First-principles data

| compound | symmetry | system | theory | remark | result |
|---|---|---|---|---|---|
| (-111)-oriented monoclinic ZrO2 after surface hydroxylation (4.5 × 10¹⁴ OH/cm² in bridging sites) | - | surface O atom (bonded to H and Zr, and to In of the adsorbate; 0.4 Å above the adsorbate-free surface's top heavy atom) beside intact adsorbed InMe3, adsorbed at a surface density of 0.75 × 10¹⁴ per cm² | r2SCAN on r2SCAN+rVV10 geometries | a bond of the surface opens | O Bader charge (ground state) -1.31 e; Bader charge of O with the core hole (hole charge included) -0.81 e |
| LiTaO3 | R3c | LiNbO3-type structure, in biaxial tension in (0001), equal strains in the plane, free along its normal | r²SCAN | - | mean in-plane true stress σ_∥ (biaxial ε = 0.8%) 1.90 GPa; mean in-plane true stress σ_∥ (biaxial ε = 2%) 4.38 GPa; mean in-plane true stress σ_∥ (biaxial ε = 4%) 7.98 GPa; mean in-plane true stress σ_∥ (biaxial ε = 6%) 10.9 GPa |